First-principles data

Formula; System; Theory; Remark; Result
bare Mo(110); ordered monolayer of the phosphonic acid C4H11O3P (R-PO(OH)2 → RPO3* + H2, R = butyl), 4.09 molecules per nm², 2 per cell; rev-vdW-DF2; -; "number of gauche defects in the chains 0 per cell; mean number of surface anchoring bonds 3.5 per molecule; average length of the bonds between the molecule's oxygen and surface molybdenum 2.13 Å"
bare (001)-oriented monoclinic WO₃ surface; ordered monolayer of the alcohol C10H5F17O (R-OH → RO* + H*, R = 1H,1H,2H,2H-perfluorodecyl, H* on a surface anion), Γ = 3.69 molecules nm⁻², 2/cell; rev-vdW-DF2; protons moved, so the layer isn't quite the equation's product; "number of gauche defects in the chains 0 per cell; mean number of surface anchoring bonds 1 per molecule; average length of the bonds between the molecule's oxygen and surface tungsten 2.27 Å"
bare monoclinic ZrO2(-111); ordered monolayer of the carboxylic acid C19H38O2 (R-COOH → RCOO* + H*, R = octadecyl, H* on a surface anion), 2.25 molecules per nm², 1 per cell; rev-vdW-DF2; -; "number of gauche defects in the chains 0 per cell; mean number of surface anchoring bonds 2 per molecule; average length of the bonds between the molecule's oxygen and surface zirconium 2.23 Å"
Co(0001) (clean surface); ordered monolayer of the phosphonic acid C11H23O3P (R-PO(OH)2 → RPO3H* + ½ H2, R = undec-10-enyl), Γ = 3.81 molecules nm⁻², 1/cell; rev-vdW-DF2; -; "number of gauche defects in the chains 0 per cell; mean number of surface anchoring bonds 3 per molecule; average length of the bonds between the molecule's oxygen and surface cobalt 2.12 Å"
bare (101) surface of anatase TiO₂; ordered monolayer of the phosphonic acid C10H6F17O3P (R-PO(OH)2 → RPO3H* + H*, R = 1H,1H,2H,2H-perfluorodecyl, H* on a surface anion), Γ = 2.07 molecules nm⁻², 2/cell; rev-vdW-DF2; -; "number of gauche defects in the chains 0 per cell; mean number of surface anchoring bonds 2 per molecule; average length of the bonds between the molecule's oxygen and surface titanium 2.02 Å"
Au(111) (clean surface); ordered monolayer of the phosphonic acid C4H11O3P (R-PO(OH)2 → RPO3H* + ½ H2, R = butyl), Γ = 3.92 molecules nm⁻², 2/cell; rev-vdW-DF2; without the herringbone reconstruction; "number of gauche defects in the chains 0 per cell; mean number of surface anchoring bonds 2 per molecule; average length of the bonds between the molecule's oxygen and surface gold 2.30 Å"
Cu(100) (clean surface); ordered monolayer of the phosphonic acid C18H39O3P (R-PO(OH)2 → RPO3H* + ½ H2, R = octadecyl), Γ = 3.94 molecules nm⁻², 1/cell; rev-vdW-DF2; -; "number of gauche defects in the chains 0 per cell; mean number of surface anchoring bonds 3 per molecule; average length of the bonds between the molecule's oxygen and surface copper 2.12 Å"
(0001) face of beta-Si₃N₄ covered with 6.0 OH and 6.0 NH per nm²; ordered monolayer of the silanetriol C18H40O3Si (O-H* + R-Si(OH)3 → O-Si(OH)2R* + H2O, R = octadecyl), Γ = 2 molecules nm⁻², 1/cell; rev-vdW-DF2; the silanes aren't cross-linked; "number of gauche defects in the chains 0 per cell; mean number of surface anchoring bonds 1 per molecule; length of the bond between the molecule's silicon atom and the surface oxygen atom 1.65 Å"
Ru(0001) (clean surface); ordered monolayer of the thiol C12H26S (R-SH → RS* + ½ H2, R = dodecyl), Γ = 4.54 molecules nm⁻², 2/cell; rev-vdW-DF2; -; "number of gauche defects in the chains 0 per cell; mean number of surface anchoring bonds 3 per molecule; average length of the bonds between the molecule's sulfur and surface ruthenium 2.45 Å"
Si(111), with one H on each top Si atom; ordered monolayer of the alkyne C14H26 (Si-H* + R-C≡CH → Si-CH=CHR*, R = dodecyl), 5.21 molecules per nm², 2 per cell; rev-vdW-DF2; -; "number of gauche defects in the chains 0 per cell; mean number of surface anchoring bonds 1 per molecule; average length of the bonds between the molecule's carbon and surface silicon 1.89 Å"
bare (001)-oriented monoclinic HfO₂ surface; ordered monolayer of the thiol C12H23F3S (R-SH → RS* + H*, R = 12,12,12-trifluorododecyl, H* on a surface anion), Γ = 2.53 molecules nm⁻², 2/cell; rev-vdW-DF2; includes a rearrangement of the surface; "number of gauche defects in the chains 0 per cell; mean number of surface anchoring bonds 1.5 per molecule; average length of the bonds between the molecule's sulfur and surface hafnium 2.79 Å"
bare wurtzite ZnO(10-10); ordered monolayer of the thiol C8H18S (R-SH → RS* + H*, R = octyl, H* on a surface anion), 3.98 molecules per nm², 2 per cell; rev-vdW-DF2; -; "number of gauche defects in the chains 0 per cell; mean number of surface anchoring bonds 1.5 per molecule; average length of the bonds between the molecule's sulfur and surface zinc 2.34 Å"